Calculated properties

B2GP-PLYP-D3(BJ)//ωB97X-D3(BJ) gives the gas-phase ion-pair formation e⁻ + VEt3(OH) → VEt2(OH)⁺ (rearranged) + C2H5⁻ + e⁻ (remark: not checked against measurements; spin-contaminated) a 0 K thermochemical limit for the reaction of 8.94 eV.

rev-vdW-DF2 predicts that Ru(cyclo[CCHCHCHCHCH])* → Ru* + cyclo[CCHCHCHCHCH]* on Al/Ru-terminated RuAl(110) (remark: this method missed its lab check; an adsorbate's ring lies on the surface, and has nearly left its metal; the saddle has no imaginary mode on a rigid slab) has a reaction barrier measured from the adsorbed reactant of 1.39 eV.

r2SCAN meta-GGA gives substitutional tantalum on the germanium site (Ta_Ge) in rutile GeO2 (P42/mnm) (total magnetic moment 0 μB for q = +1 and 1 μB for q = 0) (remark: one charge would lose its carrier to a band; such barriers missed their lab check, and real ones can be far lower) a height of the crossing point above the initial-state minimum in the configuration coordinate diagram, electron capture at q = +1 of 0.35 eV and a classical barrier for hole capture at charge state 0 (configuration-coordinate diagram) of 1.45 eV.

harmonic transition-state theory on rev-vdW-DF2 gives the reaction Rh(C2H4)2(Cp)* → Rh(cyclo[CCHCHCHCH])(C2H4)2* + H* on Rh(211) precovered with 1.7 (Cp) per nm² (surface cell area 1.78 nm²) (remark: this method missed its lab check on clean surfaces' barriers; the layer rearranges into a higher form than its reference, and a lower one may exist; the search may have missed a lower arrangement of the layer; may be too fast, as any rise to the separated fragments isn't counted) a log₁₀ of the reaction probability per gas-surface collision at 300 °C, without blocking by the layer of 0.0.

RPBE//rev-vdW-DF2 predicts that CH2OH/Ir(211) precovered with hfac at a density of 1.6 nm⁻² (1.82 nm² cell, hfac: hexafluoroacetylacetonate) (remark: the same calculation in rev-vdW-DF2 missed its lab check on clean surfaces) has an E_f [CH4(g)/H2O(g)/H2(g) reference] of 0.68 eV.

DD-PBE0 on HSE06 geometries predicts that the hafnium–magnesium complex (Hf_Al–Mg_Al) in theta-Al2O3 (charge -1, spin 1/2, on the Al site with 6 O at a mean 1.93 Å and the Al site with 6 O at a mean 1.93 Å, about C1 symmetry, nucleus: Al with 4 O at 1.75 to 1.79 Å, 3.0 Å from the atom with the most spin) has an e²qQ/h of ²⁷Al of -5.40 MHz and an integrated spin magnetization in the atom's Voronoi volume of 0.094 electrons.

r2SCAN on r2SCAN+rVV10 geometries gives the adsorbed product of the step (O)2Ti(OiPr)2* + H2O → (O)2Ti(OH)(OiPr)* + iPrOH (earlier: Ti(OiPr)4 binds at O-H and loses OiPr as iPrOH, then the grafted group loses OiPr as iPrOH to another O-H) on hydroxylated anatase TiO2(001), with 4.7 terminal OH per nm² (coverage 0.78 per nm²) (remark: the real surface's full reconstruction is left out; the product may have lower forms) a ΔE_vac (adsorbate-covered minus adsorbate-free surface) of -0.29 eV.

r2SCAN+rVV10 predicts that the etch step Cl2(g) → Cl (on a further Si) + Cl (on the site's neighbour Si), with the surface's Si-Si parted, and Si-H formed (the first reaction of Cl2 near the Si-Si back bond of (*GeH)(*Si)2SiH) on (2×1)-reconstructed Si0.5Ge0.5(100) surface with each dimer atom terminated by one hydrogen atom (near the site: one Si that starts bonded to Si at 2.35, Ge at 2.38, Ge at 2.40 and Ge at 2.41 Å, 1.22 nm² cell) (remark: its k-points omit Γ, so the gap may be too wide; one random arrangement of the alloy) has a highest occupied level of the slab relative to the vacuum level before reaction of -5.06 eV and an E_LUMO − E_vac of the slab before reaction of -3.37 eV.

transition-state theory with Eckart tunneling on PBE0-D3(BJ)//ωB97X-D3(BJ) gives the gas-phase oxidative addition Mo(CO)5 + H2S → MoH(SH)(CO)5 (remark: the same calculation in ωB97M-V missed its lab check on rates; overstated, as the saddle lies below the reactants; may be far slower at low pressure) a log10 rate constant (cm3 molecule-1 s-1, 100 °C, high-P limit) of -13.4, a log10 rate constant (cm3 molecule-1 s-1, 200 °C, high-P limit) of -13.3, a log10 rate constant (cm3 molecule-1 s-1, 300 °C, high-P limit) of -13.2 and a log10 rate constant (cm3 molecule-1 s-1, 400 °C, high-P limit) of -13.0.

DD-RSH-CAM gives a potassium interstitial defect (K_i) in cubic perovskite SrTiO3 (remark: a lower state may be missing; this method missed its lab check) a transition level ε(0/+) measured from the VBM of 3.78 eV and a transition level ε(0/+) measured down from the CBM of 0.49 eV.

ωB97X-D3(BJ) gives gaseous RhH(CH2CHCH2)(SiCl3)(CO) a dipole moment of 4.47 D.

RPBE predicts that a single Al adatom on Mg(0001) (remark: the same calculation in r2SCAN+rVV10 missed its lab check on metal adatoms) has an adsorption energy relative to the free atom (negative = bound) of -1.862 eV.

r2SCAN+rVV10 predicts that the reaction Ge-Se + HCl → Ge-Cl + H-Se of one molecule with one Ge-Se bond in amorphous GeSe network (3 typical bonds, averaged) (remark: barely checked against measurements; a learned potential made the glass; probably about 0.2 eV too low, to judge by coupled cluster on molecules; many such bonds gave no path; at some sites the attacked bond doesn't fully break; at some sites a higher saddle may lie on the way) has an energy of the transition state with respect to the separated reactants (free molecule and glass) of 1.01 eV and a barrier height from the molecule's lowest-energy configuration adjacent to the bond of 0.86 eV.

r2SCAN-D4/SMD//B3LYP-D4 predicts that SiGe oxide etching by acid hydrolysis with H3O⁺(aq) (cluster Ge(OH)3-OSiH3, Ge-O bond broken) (1 additional explicit water molecule(s), etchant 1 mol/L, associative pathway) (remark: this method missed its lab check; the change with temperature is unreliable; with so few waters the barrier may be far off) has a log10 of the Eyring rate constant per bond (s⁻¹) at 80 °C and 1 M etchant of 2.9 and a log10 of the Eyring rate constant per bond (s⁻¹) at 160 °C and 1 M etchant of 3.2.

RPBE gives supported Nb_4 cluster on bare β-phase Mo2N(001) (non-reacted adsorption configuration) (remark: the same calculation in r2SCAN+rVV10 missed its lab check) a heaped or upright minus flat-lying energy difference of 1.99 eV.

HSE06-D3(BJ)//r2SCAN+rVV10 predicts that the reaction Si2H6(g) → SiH3* + SiH3* (dissociative adsorption; SiH3 goes to the Si atom and SiH3 to the C atom) at two bonded surface atoms (bare Si and bare C) on otherwise hydrogen-covered (11-20) face of 4H-SiC (1.07 nm² supercell) (remark: its k-points omit Γ, so the gap may be too wide) has a calculated band gap of the thin slab before the reaction step (surface states included) of 2.69 eV, a highest occupied level of the slab relative to the vacuum level before the reaction of -5.43 eV, a vacuum-referenced LUMO level of the slab prior to the reaction of -2.74 eV, a calculated E_LUMO − E_HOMO of the thin slab after the step (surface states counted, any volatile product removed) of 4.51 eV, a post-reaction HOMO level of the slab relative to E_vac (any gaseous by-product removed) of -6.23 eV and a position of the reacted slab's lowest empty electronic state relative to E_vac after release of any product gas of -1.72 eV.

HISS predicts that a fluorine interstitial defect (F_i) in c-In2O3 (total magnetic moment 2 μB for q = +1 and 1 μB for q = 0) (remark: the same atoms are lower as another defect; such values missed their lab check) has a vertical photoluminescence energy for electron capture at charge +1 of 1.61 eV.

rev-vdW-DF2 gives the band of the N-H stretch of hydrogen-bonded NH bonded to three Ti (2 modes per cell) at the reacting site after the step N-H* + MoO2Cl2 → N-MoO2Cl* + HCl on TiN(111) terminated with a complete NH layer continuing the N sublattice (cell area 0.9 nm²) (remark: an idealized termination; the product may have lower forms) a mean bond distance of the stretching bonds of 1.028 Å.

r2SCAN ΔSCF on r2SCAN+rVV10 geometries predicts that a C atom (bonded to 3 H and C; one of 3 alike) of intact adsorbed (3-aminopropyl)triethoxysilane on (0001) face of ruthenium with 25% of its hcp hollows filled by oxygen in a 2×2 superstructure (adsorbed at an areal density of 0.57/nm²) (remark: not checked against measurements; the hole is probably overscreened in this small cell; a charge-transfer final state, so the main line may lie higher) has a core-level C 1s binding-energy shift (relative to C bonded to 3 H and C in gaseous APTES, after adding the adsorbate-free surface's work function) of 0.97 eV and a final-state (screening) part of the C 1s shift (relative to C bonded to 3 H and C in gaseous APTES, after adding the adsorbate-free surface's work function) of -0.78 eV.

HSE06 hybrid DFT gives substitutional nickel on the aluminum site (Ni_Al) in AlN (charge +1, spin 1, about C3v symmetry, nucleus: Al with 4 N at 1.88 to 1.90 Å, 3.14 Å from the atom with the most spin, mean of 6 alike) (remark: may be spin-contaminated) an integrated spin magnetization in the atom's Voronoi volume of 0.008 electrons, a p-orbital spin population in the atom's PAW sphere of 0.002 electrons and a d contribution to the site's PAW-sphere spin magnetisation of 0.003 electrons.

PBEsol ΔSCF on r2SCAN geometries gives the titanium–yttrium complex (Ti_Hf–Y_Zr) in ordered Hf0.5Zr0.5O2 (Pc) (polar orthorhombic phase, Hf and Zr in alternate (001) planes, charge -1, atom: O with 1 Ti at 1.87 Å, 1 Zr at 2.14 Å and 1 Y at 2.18 Å, 1.9 Å from the defect) (remark: such values missed their lab check) an O 1s XPS chemical shift vs. the equivalent site in the defect-free crystal of -0.28 eV and an O 1s core-level shift with respect to the site-averaged pristine bulk value of -0.50 eV.

harmonic transition-state theory on optB88-vdW//rev-vdW-DF2 gives the reaction AlBrCl* → AlBr* + Cl* on Al-terminated D023-ZrAl3(110) (remark: the same calculation in rev-vdW-DF2 missed its lab check on barriers) a decadic logarithm of the forward rate coefficient in s⁻¹ at 200 °C of 9.6, a decadic logarithm of the forward rate coefficient in s⁻¹ at 300 °C of 10.1, a decadic logarithm of the forward rate coefficient in s⁻¹ at 400 °C of 10.5 and a log10(k_rev/s⁻¹) at 300 °C, per site at unit coverages of 11.3.

HSE06 hybrid DFT gives Ca on Hf's site next to interstitial Cu in monoclinic HfO2 (P21/c) (charge +2, spin 1/2, about C1 symmetry, nucleus: O with 3 Hf at 2.12 to 2.16 Å and 1 O at 2.30 Å, 2.3 Å from the atom with the most spin) an isotropic ¹⁷O hyperfine constant A_iso of -59.3 MHz, an anisotropic part b of the ¹⁷O hyperfine interaction (A∥ = a_iso + 2b) of -69.5 MHz, a ¹⁷O quadrupole coupling constant of -7.04 MHz, an asymmetry parameter η of 0.23, an integrated spin magnetization in the atom's Voronoi volume of 0.429 electrons and a s-projected spin magnetization within the atom's PAW sphere of 0.010 electrons.

r2SCAN-D4//ωB97X-D3(BJ) predicts that the gas-phase oxidative addition TaHCp2 + HF → TaH2Cp2F (remark: the same calculation in ωB97M-V missed its lab check on transition metals' reaction enthalpies; strong spin-orbit coupling is left out) has an enthalpy change of the reaction at 298 K of -189.7 kJ mol⁻¹.

RPBE//r2SCAN+rVV10 gives the etch step (*O)3Si(OH) + HF(g) → (*O)3SiF + H2O(g) (HF replacing OH) on a-SiO2 with a free-OH surface coverage of 1.4 groups/nm² (initial d(Si-O) = 1.62, 1.64, 1.64, 1.66 Å at the reacting Si, 1.62 Å bond broken, cell area 1.45 nm²) (remark: r2SCAN+rVV10 missed its lab check on barriers; one patch of a glass that a learned potential made; one site of one small amorphous model; other bonds change too; the surface is metastable, as it has a lower form) an Ea (from the adsorbed state) of 1.30 eV.

optB88-vdW//rev-vdW-DF2 gives the reaction CHOH* → CH* + OH* on Mo/Si-terminated tetragonal MoSi2(110) (remark: the same calculation in rev-vdW-DF2 missed its lab check) a reaction barrier measured from the adsorbed reactant of 0.09 eV.

r2SCAN meta-GGA predicts that a free-standing 1.13 nm thick (101) film of W2N (I41/amd) (18 atomic layers, both faces W-terminated and cut 0.94 Å above the next N/W layer) (remark: magnetic here, unlike the bulk, perhaps spuriously; functionals differ widely on its moments) has a highest atom-resolved magnetic moment of 0.39 μB, a lowest signed atom-resolved magnetic moment (positive along the largest moment) of -0.06 μB and a net total of the atom-resolved magnetic moments (18-atom cell) of 0.76 μB.

DFT (PBEsol) gives W at the Σ17 (410)[001] symmetric tilt grain boundary in fcc Cu (one solute atom per 0.79 nm²) (remark: the same calculation in r2SCAN missed its lab check) a segregation energy at the most stable site, relative to a substitutional site in bulk Cu (negative = favorable segregation) of -0.69 eV.

DD-r2SCAN gives the boron–oxygen complex (B_Si–O_N) in beta-Si3N4 (N site surrounded by 3 Si atoms averaging 1.73 Å away, m_tot(q = 0) = 0 μB, m_tot(q = -1) = 1 μB) (remark: one charge is never the lowest (negative U)) a transition level ε(−/0) measured from the VBM of 6.15 eV and a transition level ε(−/0) measured down from the CBM of 0.81 eV.

rev-vdW-DF2 predicts that SiH2I2* → SiH2I* + I* on Co/Si-terminated CoSi(100) with 4.3 preadsorbed PF3 per nm² (surface cell area 1.17 nm²) (remark: this method missed its lab check on clean surfaces' barriers; only an estimate, as no saddle converged; it binds differently on the clean surface) has a change in transition-state energy from the clean surface, with both energies relative to the gas of 2.73 eV.

PBE0-D3(BJ)/SMD//B3LYP-D4 with 12 explicit outer waters predicts that the aqueous equilibrium [Ba(C2H3O2)(H2O)8]⁺ ⇌ [Ba(C2H3O2)(OH)(H2O)5] + 2 H2O + H⁺ (ligand, in any protonation state: acetate) (remark: the same calculation in ωB97M-V/SMD missed its lab check; the method's mean absolute error on like measurements is 2.2 log units) has an acid ionization constant (pK_a) at 25 °C of 12.3.

r2SCAN meta-GGA predicts that 3C-SiC (space group F-43m) with 1.56% of the Si atoms replaced by Be (7.6×10²⁰ cm⁻³) (periodic impurity array (q = 0), undoped r2SCAN latt. params., site sym. 3m, w/o SOC) (remark: the same calculation in HSE06 missed its lab check; another form is close in energy, and other methods may prefer it) has an optical effective mass m*_opt (undoped host, rigid bands, same hole concentration) of 0.688 mₑ and a bare plasma energy for the same number of holes in the rigid bands of the undoped host of 1.23 eV.